Simulation summary

Compound, Space group, Case, Theory, Remark, Result
Y2CrMnO6, P-6m2, +1.2% biaxial strain parallel to (10-10), DFT-PBE, -, V/N 13 A^3/atom
Sr2OCl2, Cmmm, -, SevenNet-0 (machine-learned potential), -, lowest zone-center optical phonon frequency (negative if imaginary) -55.10 cm^-1
MgFeO2, R-3m, +1% uniaxial strain along [1-100], DFT (LDA), -, calculated bandgap energy 0.0 eV
RuCoNi, I4mm, -, PET-OMat-S (machine-learned potential), -, V/N 12 A^3/atom
Sr3HfTi2O9, P4/mmm, at 4 gigapascals, DFT-PBE, -, V/N 13 A^3/atom
ordered Sc0.5Ga0.5N, P4/mmm, -, DFT (LDA), -, V/N 10 A^3/atom
Ag2PdSn, Pm, [001] axis strained uniaxially by -1%, DFT-PBEsol, -, V/N 17 A^3/atom
C54 TiGe2, -, [010]–[001] shear strain: +1.8%, PET-MAD-S 1.6 (machine-learned potential), -, energy difference ΔE with respect to the unstrained lattice 1.109 meV per atom; τ_shear 1.292 GPa
Pd2Ni6GeSi7, Pm, -1.5% uniaxial strain along [010], DFT-PBEsol, doubtful, energy difference ΔE with respect to the unstrained lattice 1.236 meV per atom
NbNiAl2, I4/mmm, -, DFT-r2SCAN, -, V/N 14 A^3/atom
ordered Sn0.5Si1.5GeC, Cmm2, -, DFT-PBEsol, -, average DOS within approximately ±0.2 eV of the Fermi level 0.215 states/eV per atom
CsCu3S2, P-3m1, "-4.5% strain along the [1-100] axis, no transverse cell relaxation", DFT-HSE06, -, calculated direct band gap 2.496 eV